Calculated properties

Calculations on ordered ZnSe₀.₄Te₀.₆ (R3m, no. 160) with PET-MAD-S 1.6 (machine-learned potential) yield a G_Hill of 26.72 GPa, a VRH-averaged elastic modulus E of 68.34 GPa, an elastic stiffness c11 of 91.47 GPa, an elastic stiffness c12 of 33.18 GPa, an elastic stiffness c13 of 28.24 GPa and an elastic stiffness c33 of 100.9 GPa.